Computed values

When the yttrium aluminum nitride YAlN2 [R-3m, rhombohedral] is calculated with PW91, the lowest optical-branch frequency at the BZ center (negative for an imaginary mode) is 164.2 cm^-1.

When In2GaPAs2 [Imm2] (+0.5% biaxial strain in the (100) plane) is calculated with MACE-MPA-0 (machine-learned potential), the lowest optical-branch frequency at the BZ center (negative for an imaginary mode) is 57.38 cm^-1.

We ran PET-OMAD-S (machine-learned potential) on HfTi3C2N2 [Pmm2, orthorhombic] and found that its lowest optical-branch frequency at the BZ center (negative for an imaginary mode) is 164.6 cm^-1.

When La2O2Se [P-3m1, trigonal] (biaxial ε∥ = -3%, (0001) plane) is calculated with PET-OMat-S (machine-learned potential), the lowest optical-branch frequency at the BZ center (negative for an imaginary mode) is 99.67 cm^-1.